[r²SCAN + spin-orbit coupling] monoclinic MnIrPt6 (C2/m): Mn orbital magnetic moment (spin quantization axis along [1 0 −0.37]) = 0.049 μ_B, Ir orbital magnetic moment (spin quantization axis along [1 0 −0.37]) = 0.051 μ_B, Mn orbital moment for magnetization along the b axis = 0.044 μ_B, Ir orbital moment for magnetization along the b axis = 0.011 μ_B
[r²SCAN + spin-orbit coupling] monoclinic MnCu5 (C2/m): Mn orbital magnetic moment (spin quantization axis along [1 0 0.40]) = 0.011 μ_B, Mn orbital moment for magnetization along the b axis = 0.012 μ_B